[DFT-r2SCAN] InGaZnO4 in a low-density amorphous state at 5.53 g/cm³, Ga atom (bonded to 4 O at 1.77 to 1.92 Å), melt-quench model no. 2, without defects (remark: such values missed their lab check; a learned potential made the glass): ⁷¹Ga quadrupolar coupling constant C_Q = 21.2 MHz, EFG tensor asymmetry = 0.69
[DFT-r2SCAN] amorphous indium gallium zinc oxide with an atomic ratio of In:Ga:Zn = 1:3:2, Ga atom (bonded to 4 O; 2.71 Å from the defect) at an O vacancy holding two H (charge 0; as two H on metals; the missing O was bonded to 1 In, 1 Ga and 2 Zn; nearest metals Zn at 1.7 Å, Ga at 1.9 Å, Zn at 2.3 Å, In at 2.4 Å and Zn at 3.5 Å) (remark: such values missed their lab check; a learned potential made the glass): ⁷¹Ga quadrupolar coupling constant C_Q = -20.3 MHz, EFG tensor asymmetry = 0.77
[r2SCAN with semicore states] Ga2O3 in the amorphous phase, Ga atom (bonded to 5 O at 1.89 to 2.11 Å), melt-quench model no. 3, without defects (remark: such values missed their lab check; a learned potential made the glass): ⁷¹Ga quadrupolar coupling constant C_Q = 19.3 MHz
[DFT-r2SCAN] amorphous In-Ga-Zn oxide (In:Ga:Zn = 2:1:1), Ga atom (bonded to 4 O; 2.56 Å from the defect) at an O vacancy (charge +2; the missing O was bonded to 1 In and 2 Ga; nearest metals Ga at 2.3 Å, In at 2.5 Å, Ga at 2.6 Å, In at 3.1 Å and In at 3.6 Å) (remark: such values missed their lab check; a learned potential made the glass): ⁷¹Ga quadrupolar coupling constant C_Q = 22.7 MHz, EFG tensor asymmetry = 0.59
[LAK on r2SCAN geometries] non-crystalline In-Ga oxide of metal composition In:Ga = 1:5, Ga atom (bonded to 5 O; 2.39 Å from the defect) at an O vacancy holding two H (charge +2; as one H on metal and a hydroxyl; the missing O was bonded to 1 In and 3 Ga; nearest metals Ga at 1.9 Å, Ga at 2.2 Å, Ga at 2.3 Å, In at 2.5 Å and Ga at 3.6 Å) (remark: such values missed their lab check; a learned potential made the glass): ⁷¹Ga quadrupolar coupling constant C_Q = -30.0 MHz